{"compound": "C4H12Br4FeAs", "space_group": "F-43m", "system": "[001]–[110] shear strain: +4.5%", "method": "rVV10", "reciprocal of the direction-averaged inverse hole effective mass [m_e]": 1.032, "maximum local spin moment [μ_B]": 3.671, "strain energy E_s [meV per atom]": 0.525, "shear component of the stress tensor [GPa]": 0.249}
{"compound": "Ba5Sb2OTe", "space_group": "P4/mmm", "system": "on the lattice of Ba5Sb2OSe", "method": "GGA-PBEsol", "reciprocal of the direction-averaged inverse hole effective mass [m_e]": 0.181}
{"compound": "LaBiSc2O6", "space_group": "Pmn21", "system": "in the LaBiIn2O6 lattice", "method": "GGA-PBEsol", "remark": "doubtful", "reciprocal of the direction-averaged inverse hole effective mass [m_e]": 1.680}
{"compound": "Li2Lu2Pd2PbSi", "space_group": "R3m", "method": "mTASK", "reciprocal of the direction-averaged inverse hole effective mass [m_e]": 0.167}
{"compound": "AgBC4N4", "space_group": "P-43m", "system": "at 3 GPa", "method": "r²SCAN", "remark": "doubtful", "reciprocal of the direction-averaged inverse hole effective mass [m_e]": 3.699}
{"compound": "Li3AsO4", "space_group": "P-43n", "system": "under biaxial strain of +3% in the (001) plane, other dimensions fixed", "method": "GGA-PBEsol", "reciprocal of the direction-averaged inverse hole effective mass [m_e]": 1.862, "optical transition energy (median) [eV]": 9.405, "strain energy E_s [meV per atom]": 7.609, "mean in-plane stress (negative in compression) [GPa]": 4.178}
{"compound": "AsNS2Cl6", "space_group": "Immm", "method": "rev-vdW-DF2", "remark": "doubtful", "reciprocal of the direction-averaged inverse hole effective mass [m_e]": 1.232}
{"compound": "C16H24B2P2", "space_group": "P-1", "system": "pressure: 1 GPa", "method": "r2SCAN+D3(BJ)", "reciprocal of the direction-averaged inverse hole effective mass [m_e]": 1.749}
{"compound": "KSbI4", "space_group": "C2/m", "method": "DFT-LDA", "remark": "doubtful", "reciprocal of the direction-averaged inverse hole effective mass [m_e]": 0.619}
{"compound": "Rb2LiPF6", "space_group": "Fm-3m", "method": "GGA-PBEsol", "remark": "doubtful", "reciprocal of the direction-averaged inverse hole effective mass [m_e]": 2.521}
{"compound": "Pb3Hg4STe6", "space_group": "R3m", "method": "r²SCAN", "remark": "doubtful: the gap is so narrow that the bands may be inverted", "reciprocal of the direction-averaged inverse hole effective mass [m_e]": 0.126}
{"compound": "PbS", "space_group": "P63mc", "system": "ε_biax = -2% in the (0001) plane", "method": "r2SCAN-L", "reciprocal of the direction-averaged inverse hole effective mass [m_e]": 0.409, "experimental value": "unstrained PbS (halite, Fm-3m): hole mass 0.1 m_e (density-of-states)"}
{"compound": "C24H56BiI9N4", "space_group": "P-1", "system": "-1.5% [010] uniaxial strain", "method": "r2SCAN+SOC", "reciprocal of the direction-averaged inverse hole effective mass [m_e]": 3.726}
{"compound": "skippenite (Bi2Se2Te)", "space_group": "R-3m", "system": "+1.5% biaxial strain in the (11-20) plane", "method": "r2SCAN+D3(BJ)", "remark": "doubtful", "reciprocal of the direction-averaged inverse hole effective mass [m_e]": 0.428}
{"compound": "wurtz-stannite Cu2ZnGeSe4", "method": "rSCAN", "remark": "doubtful: the gap is so narrow that the bands may be inverted", "reciprocal of the direction-averaged inverse hole effective mass [m_e]": 0.142}
{"compound": "RbAlAsH", "space_group": "P63mc", "method": "DFT-LDA", "reciprocal of the direction-averaged inverse hole effective mass [m_e]": 0.375}
{"compound": "Mg5B3O9F", "space_group": "Cm", "method": "r²SCAN", "reciprocal of the direction-averaged inverse hole effective mass [m_e]": 3.835}
{"compound": "YAlCO", "space_group": "P63mc", "method": "r²SCAN", "reciprocal of the direction-averaged inverse hole effective mass [m_e]": 0.627, "optical transition energy (median) [eV]": 5.938}
{"compound": "Li2PdSe2", "space_group": "Cmc21", "method": "GGA-PBEsol", "remark": "doubtful: the gap is so narrow that the bands may be inverted", "reciprocal of the direction-averaged inverse hole effective mass [m_e]": 0.616}
{"compound": "Ba2MnP2O8", "space_group": "C2/m", "system": "-0.8% biaxial strain in the (001) plane", "method": "GGA-PBEsol", "remark": "doubtful", "reciprocal of the direction-averaged inverse hole effective mass [m_e]": 1.875}
{"compound": "Ca2GeO4", "space_group": "P21/c", "method": "GGA-PBEsol", "remark": "doubtful", "reciprocal of the direction-averaged inverse hole effective mass [m_e]": 3.707}
{"compound": "In3Ga3Al4P6As4", "space_group": "Cm", "method": "r²SCAN", "reciprocal of the direction-averaged inverse hole effective mass [m_e]": 0.259}
{"compound": "AgScS2", "space_group": "P3m1", "method": "r2SCAN+rVV10", "reciprocal of the direction-averaged inverse hole effective mass [m_e]": 0.469}
{"compound": "cubic KTaO3", "method": "DFT-LDA", "remark": "doubtful", "reciprocal of the direction-averaged inverse hole effective mass [m_e]": 1.413}
{"compound": "Ga8P7As", "space_group": "Fmm2", "method": "GGA-PBEsol", "reciprocal of the direction-averaged inverse hole effective mass [m_e]": 0.193}
{"compound": "ZrSnPtS6", "space_group": "P3m1", "system": "+0.5% biaxial strain in the (0001) plane", "method": "DFT-LDA", "reciprocal of the direction-averaged inverse hole effective mass [m_e]": 1.621}
{"compound": "corundum-type In2S3", "system": "uniaxial ε_[11-20] = +1%, ε_⊥ = 0", "method": "GGA-PBEsol", "reciprocal of the direction-averaged inverse hole effective mass [m_e]": 0.670, "strain energy E_s [meV per atom]": 0.792, "σ_uniaxial (tensile > 0) [GPa]": 1.229}
{"compound": "CsPH", "space_group": "P1", "method": "GGA-PBEsol", "remark": "doubtful", "reciprocal of the direction-averaged inverse hole effective mass [m_e]": 2.628}
{"compound": "CaPbF6", "space_group": "R-3", "method": "r²SCAN", "remark": "doubtful", "reciprocal of the direction-averaged inverse hole effective mass [m_e]": 7.545}
{"compound": "CdHg3Mg4S2Se6", "space_group": "Cm", "system": "+2% [010] uniaxial strain", "method": "r²SCAN", "reciprocal of the direction-averaged inverse hole effective mass [m_e]": 0.276, "strain energy E_s [meV per atom]": 1.421, "σ_uniaxial (tensile > 0) [GPa]": 0.864}
{"compound": "Al3AuO6", "space_group": "P-1", "system": "pressure: 2 GPa", "method": "GLLB-SC", "reciprocal of the direction-averaged inverse hole effective mass [m_e]": 2.579}
{"compound": "HfSSe", "space_group": "P63mc", "method": "r2SCAN+rVV10", "reciprocal of the direction-averaged inverse hole effective mass [m_e]": 0.336, "G_Hill [GPa]": 23.00, "Hill Young's modulus E_H [GPa]": 57.06, "second-order elastic constant C11 [GPa]": 138.7, "second-order elastic constant C12 [GPa]": 28.37}